Calculated properties

Within r2SCAN+rVV10 shifted to the HSE06 gap, triclinic C15H12O2S in P-1, no. 2 is found to have an onset of direct absorption at 1 per μm of 3.78 eV, a computed onset above band gap of 0.07 eV, an onset of direct absorption at 10 per μm of 3.80 eV, a direct absorption at 589 nm of 0.00 per μm and an efficiency of an ideal solar cell 0.5 μm thick by direct absorption of 0.3 %.